Simulation summary

tetragonal Be1 Mg1 Se4 Zn2 (space group I4̄2m) | rMS-RPBEl | cell volume per atom 23 Å^3/atom